{"compound": "silicon-I", "system": "substitutional nitrogen atom complexed with a substitutional selenium atom, charge 0, spin 1/2, about C3v symmetry, nucleus: Si with 1 N at 1.83 Å and 3 Si at 2.36 to 2.43 Å, 4.62 Å from the atom with the most spin, mean of 3 alike", "method": "DD-PBE0 on HSE06 geometries", "remark": "the cell is far too small for this state; sensitive to the k-mesh", "Voronoi spin population of the atom [electrons]": 0.021}
{"compound": "3C-silicon carbide", "space_group": "F4̄3m", "system": "substitutional zinc impurity at the silicon site, 3C polytype, charge +1, spin 3/2, about Td symmetry, nucleus: Si with 4 C at 1.88 to 1.89 Å, 4.64 Å from the atom with the most spin, mean of 12 alike", "method": "r²SCAN on HSE06 geometries", "Voronoi spin population of the atom [electrons]": 0.004}
{"compound": "monoclinic hafnium oxide", "space_group": "P2₁/c", "system": "substitutional lutetium impurity at the hafnium site, charge +1, spin 1, about C1 symmetry, nucleus: Hf with 7 O at 2.05 to 2.19 Å, 3.84 Å from the atom with the most spin", "method": "PBEsol on HSE06 geometries", "remark": "a lower, rearranged state exists", "Voronoi spin population of the atom [electrons]": -0.012}
{"compound": "beta-Si3N4", "space_group": "P63/m", "system": "Si on N's site next to Ti on Si's site, charge 0, spin 1/2, on the N site with 3 Si at a mean 1.73 Å, about Cs symmetry, nucleus: Si with 3 N at 1.85 to 1.99 Å, part of the defect, 2.64 Å from the atom with the most spin", "method": "HSE06", "Voronoi spin population of the atom [electrons]": 0.011, "PAW-sphere p spin population of the atom [electrons]": 0.006}
{"compound": "hexagonal La2O3", "space_group": "P-3m1", "system": "Ge on La's site next to N on O's site, charge +1, spin 1/2, on the O site with 4 La at a mean 2.39 Å, about C1 symmetry, nucleus: La with 7 O at 2.34 to 2.88 Å and 1 N at 3.04 Å, 3.04 Å from the atom with the most spin", "method": "r²SCAN on HSE06 geometries", "remark": "this charge is never the stable one", "Voronoi spin population of the atom [electrons]": -0.004}
{"compound": "zinc-blende gallium phosphide", "space_group": "F4̄3m", "system": "vacancy on the gallium sublattice complexed with an interstitial hydrogen atom, charge 0, spin 1, about C3v symmetry, nucleus: Ga with 4 P at 2.34 to 2.37 Å, 2.34 Å from the atom with the most spin, mean of 3 alike", "method": "r²SCAN on HSE06 geometries", "Voronoi spin population of the atom [electrons]": 0.002}
{"compound": "diamond-cubic Ge", "space_group": "Fd-3m", "system": "Cr on Ge's site, at the measured lattice, charge 0, spin 1, about Td symmetry, nucleus: Ge with 4 Ge at 2.44 to 2.45 Å, 4.01 Å from the atom with the most spin, mean of 12 alike", "method": "HSE06", "remark": "may be spin-contaminated", "Voronoi spin population of the atom [electrons]": -0.018, "Ns↑ − Ns↓ in the atom's PAW sphere [electrons]": 0.001, "PAW-sphere p spin population of the atom [electrons]": -0.008, "d-projected spin magnetization within the atom's PAW sphere [electrons]": -0.002}
{"compound": "monoclinic ZrO2", "space_group": "P21/c", "system": "Rh on Zr's site, charge +1, spin 1, about C1 symmetry, nucleus: Zr with 7 O at 2.03 to 2.32 Å, 3.45 Å from the atom with the most spin", "method": "HSE06", "Voronoi spin population of the atom [electrons]": 0.001, "Ns↑ − Ns↓ in the atom's PAW sphere [electrons]": 0.001, "PAW-sphere p spin population of the atom [electrons]": 0.001, "d-projected spin magnetization within the atom's PAW sphere [electrons]": -0.001}
{"compound": "cubic yttrium oxide", "space_group": "Ia3̄", "system": "substitutional silicon impurity at the yttrium site complexed with a vacancy on the oxygen sublattice, charge +2, spin 1/2, on the Y site with 6 O at a mean 2.28 Å, about C1 symmetry, nucleus: Si with 4 O at 1.68 to 1.69 Å, part of the defect, 3.74 Å from the atom with the most spin", "method": "DD-PBE0 on HSE06 geometries", "Voronoi spin population of the atom [electrons]": 0.010}
{"compound": "wurtzite aluminum nitride", "space_group": "P6₃mc", "system": "substitutional lithium impurity at the aluminum site complexed with a substitutional scandium impurity at the aluminum site, charge 0, spin 1, about Cs symmetry, nucleus: Sc with 5 N at 2.02 to 2.88 Å, part of the defect, 4.42 Å from the atom with the most spin", "method": "r²SCAN on HSE06 geometries", "Voronoi spin population of the atom [electrons]": 0.011}
{"compound": "alpha-Al2O3", "space_group": "R-3c", "system": "C on Al's site next to Cl on O's site, charge +1, spin 1/2, about C1 symmetry, nucleus: Cl with 3 Al at 2.13 to 2.27 Å and 1 C at 2.39 Å, part of the defect, 2.39 Å from the atom with the most spin", "method": "PBEsol on HSE06 geometries", "Voronoi spin population of the atom [electrons]": 0.059}
{"compound": "zinc-blende GaAs", "space_group": "F-43m", "system": "C on As's site next to Ga on As's site, charge 0, spin 1/2, about Cs symmetry, nucleus: Ga with 4 As at 2.45 to 2.46 Å, 6.17 Å from the atom with the most spin, mean of 2 alike", "method": "PBEsol on HSE06 geometries", "remark": "probably depends on the cell's size", "Voronoi spin population of the atom [electrons]": 0.017}
{"compound": "rutile SnO2", "space_group": "P42/mnm", "system": "Hg on Sn's site, charge -1, spin 1/2, about C2h symmetry, nucleus: Sn with 6 O at 2.03 to 2.08 Å, 3.72 Å from the atom with the most spin, mean of 2 alike", "method": "PBEsol on HSE06 geometries", "Voronoi spin population of the atom [electrons]": 0.001}
{"compound": "cubic indium phosphide", "space_group": "F4̄3m", "system": "substitutional arsenic impurity at the indium site, charge +1, spin 1/2, about Td symmetry, nucleus: In with 4 P at 2.55 to 2.56 Å, 4.93 Å from the atom with the most spin, mean of 6 alike", "method": "DD-PBE0 on HSE06 geometries", "Voronoi spin population of the atom [electrons]": 0.000}
{"compound": "low quartz (silica)", "system": "substitutional gallium impurity at the silicon site complexed with a substitutional tin impurity at the silicon site, charge 0, spin 1/2, about C1 symmetry, nucleus: Si with 4 O at 1.60 to 1.62 Å, 3.79 Å from the atom with the most spin", "method": "PBEsol on HSE06 geometries", "Voronoi spin population of the atom [electrons]": -0.001}
{"compound": "tetragonal SrTiO3", "space_group": "I4/mcm", "system": "Mn on Ti's site, charge 0, spin 3/2, about C1 symmetry, nucleus: Ti with 6 O at 1.87 to 2.04 Å, 3.87 Å from the atom with the most spin, mean of 3 alike", "method": "DD-PBE0 on HSE06 geometries", "remark": "some of the distortion may be the host's own; its structure isn't quite that of the measured centre", "Voronoi spin population of the atom [electrons]": 0.001}
{"compound": "zinc-blende SiGe", "system": "substitutional tantalum impurity at the silicon site, an ordered alloy, charge 0, spin 1/2, about D2d symmetry, nucleus: Si with 4 Ge at 2.39 to 2.41 Å, 3.97 Å from the atom with the most spin, mean of 8 alike", "method": "PBEsol on HSE06 geometries", "Voronoi spin population of the atom [electrons]": 0.015}
{"compound": "HZO (HfZrO₄)", "space_group": "Pc", "system": "substitutional lanthanum impurity at the hafnium site complexed with a vacancy on the oxygen sublattice, polar orthorhombic phase, Hf and Zr in alternate (001) planes, charge +2, spin 1/2, on the O site with 2 Hf and 1 Zr at a mean 2.11 Å, about C1 symmetry, nucleus: La with 8 O at 2.28 to 3.24 Å, part of the defect, 4.7 Å from the atom with the most spin", "method": "DD-PBE0 on HSE06 geometries", "remark": "the defect's images may have set the spin's place", "Voronoi spin population of the atom [electrons]": 0.011}
{"compound": "wurtzite gallium nitride", "space_group": "P6₃mc", "system": "substitutional arsenic impurity at the nitrogen site complexed with a substitutional iron impurity at the gallium site, charge +2, spin 5/2, about Cs symmetry, nucleus: Ga with 4 N at 1.91 to 1.98 Å, 2.78 Å from the atom with the most spin", "method": "HSE06", "remark": "a state with opposed spins is lower; not HSE06's ground state", "Voronoi spin population of the atom [electrons]": 0.001, "Ns↑ − Ns↓ in the atom's PAW sphere [electrons]": 0.001, "PAW-sphere p spin population of the atom [electrons]": -0.002, "d-projected spin magnetization within the atom's PAW sphere [electrons]": 0.003}
{"compound": "HfSiO4", "space_group": "I41/amd", "system": "Ni on Hf's site, charge -2, spin 1, about C2v symmetry, nucleus: Ni with 6 O at 2.07 to 2.20 Å, part of the defect and with the most spin", "method": "PBEsol on HSE06 geometries", "Voronoi spin population of the atom [electrons]": 1.655}